DFT results

- InGaWO6 (space group P-31c): PET-MAD-S 1.6 (machine-learned potential) (remark: without LO-TO splitting) maximum zone-center phonon frequency (no LO-TO splitting) 809 cm⁻¹